DFT results

[DFT-r2SCAN] monoclinic HfO2 [P2_1/c], Ti–N defect pair (Ti(Hf)–N(i)) (remark: Ti_Hf–N_i(+5) may not be converged; Ti_Hf–N_i can rearrange into a lower defect): metastable charge-state transition level (+5/+4) referenced to the VBM = -0.34 eV